At the r²SCAN level, cubic SrPtP (strontium platinum phosphide) (P213) shows a magnetization M of 0.00 Bohr magnetons per atom.
At the r²SCAN level, orthorhombic Ga2ZnSiN4 (Pmn21) shows a magnetization M of 0.00 Bohr magnetons per atom.
According to r²SCAN, cubic LiMg2Si (lithium magnesium silicide) (F-43m) has a magnetization M of 0.00 Bohr magnetons per atom.
At the r²SCAN level, LiPdCu4 (Pmma) shows a magnetization M of 0.00 Bohr magnetons per atom.